[DFT (r2SCAN)] B transport along the coincidence interface of Cu(111) with β-Si3N4(0001), matched at 9:1 surface cells, rotated by 0°, Si3N4 strained by -0.3% and -0.3% (remark: this method missed its lab check; an idealized interface; a path might leave an antisite behind): diffusion barrier of interstitial B along [-101] = 1.17 eV, diffusion barrier of interstitial B along [1-21] = 1.17 eV
[DFT-PBEsol] B transport along the coincidence interface of Rh(111) with β-Si3N4(0001), matched at 25:3 surface cells, rotated by 30°, Si3N4 strained by 2% and 2% (remark: the same calculation in r2SCAN missed its lab check; an idealized interface): diffusion barrier of interstitial B along [-101] = 1.32 eV, diffusion barrier of interstitial B along [1-21] = 1.32 eV